DFT results

Task: estimate the r²SCAN result for monoclinic Hf5TaC6(10-1) [C2/m].
Answer: WF 3.7 eV

Q: What does r²SCAN give for tetragonal YRh2Ge2(001) [I4/mmm]?
A: The WF is 2.9 eV.

Task: estimate the r²SCAN result for monoclinic Sc2PdGe(11-2) [P21/m].
Answer: WF 4.0 eV

Q: What does r2SCAN+rVV10 give for tetragonal Ag2CuSnS4(102) [I-42m]?
A: The WF is 5.7 eV.

Task: estimate the r²SCAN result for orthorhombic ZrTiIr(012) [Pnma].
Answer: WF 3.7 eV

Task: estimate the r²SCAN result for orthorhombic RhPt2(110) [Immm].
Answer: WF 5.5 eV

Task: estimate the r²SCAN result for AlB2-type lutetium diboride(0001).
Answer: WF 3.3 eV

Q: What does r²SCAN give for orthorhombic Pd2PtCd(021) [Cmmm]?
A: The WF is 4.9 eV.

Task: estimate the r²SCAN result for the (011) surface of MgRu5Ga6 [Immm].
Answer: WF 3.8 eV

Task: estimate the r²SCAN result for the (102) surface of GdZrCu4Si4 [P4/mmm].
Answer: WF 3.6 eV

Q: What does GGA-PBEsol give for the (10-17) surface of PdAu6 [R-3m]?
A: The WF is 5.3 eV.

Task: estimate the r²SCAN result for the (010) surface of Ni5IrGa2 [Pbam].
Answer: WF 4.2 eV

Task: estimate the r2SCAN+rVV10 result for tetragonal Cu8Ga(301) [I4/mmm].
Answer: WF 5.0 eV

Task: estimate the r²SCAN result for cubic Ti2IrZn(110) [Fm-3m].
Answer: WF 4.3 eV

Q: What does r2SCAN+rVV10 give for rhombohedral Li3ZnGa6(10-14) [R-3m]?
A: The WF is 4.2 eV.

Task: estimate the GGA-PBEsol result for half-Heusler ZrRuSb(110).
Answer: WF 4.0 eV

Task: estimate the r²SCAN result for orthorhombic Mo2IrB2(010) [Pnnm].
Answer: WF 5.2 eV

Q: What does r²SCAN give for the (101) surface of NbMnP [Pnma]?
A: The WF is 4.1 eV.

Q: What does r²SCAN give for tetragonal NbMo4Si3(211) [I4/mcm]?
A: The WF is 4.5 eV.

Q: What does r²SCAN give for rhombohedral Ca3Pt2(10-10) [R-3]?
A: The WF is 3.0 eV.

Task: estimate the r2SCAN+rVV10 result for the (10-11) surface of Pt3Te8 [R-3].
Answer: WF 4.7 eV

Q: What does r²SCAN give for L10 CrPt(201)?
A: The WF is 4.5 eV.

Task: estimate the r²SCAN result for monoclinic Hf2Ti3Si4(30-2) [P21/c].
Answer: WF 4.0 eV

Q: What does r²SCAN give for tetragonal Nb3Mo2Ru(203) [P4/mmm]?
A: The WF is 3.9 eV.